First-principles data

When a lone copper adatom at a close-packed step on Cu(100) whose edge has tungsten in every second site is calculated with transition-state theory on r2SCAN+rVV10 with PBEsol's prefactor (remark: this method missed its lab check on barriers; the added element's arrangement is assumed), the terrace diffusion hop rate per path at 25 °C is 35 s⁻¹, the terrace diffusion hop rate per path at 100 °C is 5700 s⁻¹, the terrace diffusion hop rate per path at 250 °C is 1.9e+06 s⁻¹ and the terrace diffusion hop rate per path at 400 °C is 4.8e+07 s⁻¹.